Calculated properties

| Formula | Space group | Theory | Remark | Electron mean free path λ along a at 295 K, from the ρλ product and the phonon-limited resistivity [nm] | Phonon-limited electron mean free path at 295 K along the b axis, calculated as ρλ divided by the phonon-limited resistivity [nm] | λ_c at 295 K, electron mean free path from (ρλ)_c/ρ_ph,c [nm] | a-axis electron mean free path at 295 K (current-weighted average) [nm] | Current-weighted electron MFP along b at 295 K [nm] | Current-weighted average electronic mean free path in the c direction at 295 K [nm] |
|---|---|---|---|---|---|---|---|---|---|
| TaIr | Pmma | PBEsol + Boltzmann transport | the same calculation in r2SCAN missed its lab check; the phonons aren't converged; the lattice has imaginary phonons at 295 K in one or more functionals | 2.45 | 2.58 | 3.71 | 2.94 | 3.33 | 4.25 |
| ScPtGa | Pnma, orthorhombic | r2SCAN + Boltzmann transport | this method missed its lab check | 4.28 | 5.07 | 5.57 | 4.94 | 5.55 | 6.43 |